Co(CO)(NO) adsorbate on the Al/Co-terminated CoAl(110) facet | rev-vdW-DF2 | minimum Co(ads)-Co(surf) bond distance: 2.30 Å | d_min(Co–Al), adsorbate Co to surface Al: 2.68 Å | d_min(C–Co), adsorbate C to surface Co: 1.82 Å | d_min(C–Al), adsorbate C to surface Al: 2.47 Å | d_min(N–Co), adsorbate N to surface Co: 1.77 Å | internal Co-O bond length of the adsorbate: 1.95 Å